According to HSE06, the F$_\text{O}$-Nb$_\text{Hf}$ complex in monoclinic HfO$_{2}$ (charge -1, spin 1/2, on the O site with 3 Hf at a mean 2.08 Å, about C1 symmetry, nucleus: Hf with 7 O at 2.01 to 2.29 Å, 4.01 Å from the atom with the most spin) (remark: hardly checked against measurements for such a metal; this charge is never the stable one; the isotropic part lacks core polarization) has a principal ¹⁷⁷Hf hyperfine value (smallest in size) of 5.93 MHz, a principal ¹⁷⁷Hf hyperfine value (middle in size) of 6.29 MHz and a principal ¹⁷⁷Hf hyperfine value (largest in size) of 6.72 MHz.
According to HSE06, the Ta$_\text{Hf}$-Y$_\text{Hf}$ complex in ordered Hf$_{0.5}$Zr$_{0.5}$O$_{2}$ (#7) (polar orthorhombic phase, Hf and Zr in alternate (001) planes, charge +1, spin 1/2, about C1 symmetry, nucleus: Hf with 7 O at 2.09 to 2.28 Å, 2.12 Å from the atom with the most spin) (remark: a lower, rearranged state exists; the isotropic part lacks core polarization) has a principal ¹⁷⁷Hf hyperfine value (smallest in size) of -15.8 MHz, a principal ¹⁷⁷Hf hyperfine value (middle in size) of -16.2 MHz and a principal ¹⁷⁷Hf hyperfine value (largest in size) of -17.5 MHz.